First-principles data

| Crystal | Space group | System | Functional | Adsorption energy of N by HSE06 [eV] |
|---|---|---|---|---|
| triclinic MgMo$_9$Zn$_7$Al$_{18}$Ge | No. 1 | (100)-oriented surface | the study of adsorption in HSE06 (starting from r²SCAN's structures) | -1.22 |